DFT results

Task: estimate the r2SCAN meta-GGA result for Cs2RbHfOF5 (I4mm).
Answer: energy spacing of the two uppermost valence bands 0.00 eV